Calculated properties

We ran HSE06+D3(BJ) on TiWS₃Te (P3m1) and found that its calculated band gap Eg is 0.00 eV. We ran r2SCAN-L on Sn₂ZrSe₆ (tin zirconium selenide) (R3̄) (-2.4% biaxial strain in the (0001) plane) and found that its calculated band gap Eg is 0.43 eV. We ran HISS on SrSi2-type BaSi₂ (+1% biaxial strain in the (111) plane) and found that its calculated band gap Eg is 0.51 eV. When unstrained BaSi2 (phase not stated) is measured, the band gap is 1.3 eV (indirect, approximate). We ran HSEsol on Ta₄WV intermetallic (P4/mmm) and found that its calculated band gap Eg is 0.00 eV. When ordered In₀.₅Ga₀.₂₅Al₀.₂₅P (Pm) (-1% uniaxial strain along [010]) is calculated with vdW-DF-cx, the calculated band gap Eg is 0.92 eV. Measurements on unstrained In0.5Ga0.25Al0.25P (alloy, F-43m) find a band gap of 2.25 eV (disordered alloy, at direct-indirect crossover composition). We ran HSEsol on MgScTa intermetallic (I4mm) (on the lattice of MgScZr) and found that its calculated band gap Eg is 0.00 eV. When IrMoGeSi (Cmmm) is calculated with HSE, the calculated band gap Eg is 0.00 eV. When Zr₂W₃N₅ (zirconium tungsten nitride) (P6̄m2) is calculated with MS-PBEl, the calculated band gap Eg is 0.00 eV. When Mg3BN3 (P63/m) (at 12 GPa) is calculated with DSH, the calculated band gap Eg is 4.08 eV. When ordered In₀.₂₅Al₀.₇₅As (P4̄3m) is calculated with HSE, the calculated band gap Eg is 2.19 eV. We ran HSE on Ag₂ZnO₄ (silver zinc oxide) (I4₁/a) (on the lattice of Ag2CdO4) and found that its calculated band gap Eg is 2.16 eV. When Zn₂CsBO₃Cl₂ (R32) (-1% biaxial strain in the (0001) plane) is calculated with GW (G0W0@HSE06), the calculated band gap Eg is 6.82 eV.